First-principles data

According to MACE-MPA-0 (machine-learned potential), Ta2VN3 in Immm (remark: doubtful: it relaxed to a cell whose proportions differ from the given one's by over 8%) has a formation energy of -0.97 eV/atom.
According to PBE+D3(BJ), InB5P6 in Amm2 has a formation energy of 0.29 eV/atom.
According to PET-MAD-S 1.6 (machine-learned potential), Ca2YTaF12 in C222 has a formation energy of -4.02 eV/atom.
At the PBEsol level, CuAuTe2 in R-3m shows a formation energy of 0.00 eV/atom.
At the revPBE level, InGa2AlSb4 in Cm (remark: doubtful: it includes the strain energy of another functional's geometry) shows a formation energy of -0.16 eV/atom.
At the PBE+U level, SrMnSi2O7 in Cmcm shows a formation energy of -2.82 eV/atom.
In experiments on HfO2 (monoclinic, P21/c), the formation enthalpy is -1144.7 kJ/mol (298 K). At the PBEsol level, c-hafnium(IV) oxide shows a formation energy of -3.62 eV/atom.
At the PBE+U level, Sr3CoSi2O8 in C2/c shows a formation energy of -3.10 eV/atom.